r²SCAN+D4 gives a Tb<sub>3</sub>NS<sub>3</sub>(100) slab [Pnma, #62] (remark: 4f levels left out) an ionization potential of 5.30 eV.